## YSbO4 in Cmmm
PBEsol results
energy of formation: -2.43 eV per atom

## AsNaZn in No. 129
r2SCAN results
energy of formation: -0.54 eV per atom

## LiLuS₂ in No. 166
PET-OMat-S (machine-learned potential) results
energy of formation: -1.87 eV per atom

## CGaW₂ in No. 160
optB86b-vdW results
energy of formation: 0.06 eV per atom